Task: estimate the PBE0-D3(BJ) result for gaseous LaCl3(OH2).
Answer: shortest La-Cl bond in the coordination sphere of the central atom 2.590 Å, longest La-Cl bond length, centre to ligand 2.610 Å, La-O bond length (central atom to ligand) 2.537 Å, IAO net atomic charge on the central lanthanum atom 1.17 e and q(La) of the central atom from Bader analysis 2.13 e

Q: What does ωB97X-D3(BJ) give for gaseous LaCl3(OH2)⁺ (doublet, cation of: aquatrichlorolanthanum)?
A: The shortest La–Cl bond length (central atom to ligand) is 2.524 Å, the maximum La–Cl distance (central atom to ligand) is 2.690 Å, the La–O interatomic distance is 2.549 Å, the smallest ∠(Cl–La–Cl) is 58 degrees, the maximum Cl-La-Cl angle is 120 degrees and the smallest Cl–La–O bond angle is 105 degrees.

Task: estimate the ωB97X-D3(BJ) result for gaseous LaCl3⁺ (doublet, cation of: lanthanum trichloride).
Answer: shortest La–Cl bond length (central atom to ligand) 2.493 Å, maximum La–Cl distance (central atom to ligand) 2.663 Å, smallest ∠(Cl–La–Cl) 59 degrees and maximum Cl-La-Cl angle 110 degrees

Task: estimate the ωB97X-D3(BJ) result for gaseous LaCl3(OMe2)⁻ (doublet, anion of: trichloro(dimethyl ether)lanthanum).
Answer: shortest La–Cl bond length (central atom to ligand) 2.677 Å, maximum La–Cl distance (central atom to ligand) 2.709 Å, La–O interatomic distance 2.687 Å, smallest ∠(Cl–La–Cl) 106 degrees, maximum Cl-La-Cl angle 121 degrees and smallest Cl–La–O bond angle 75 degrees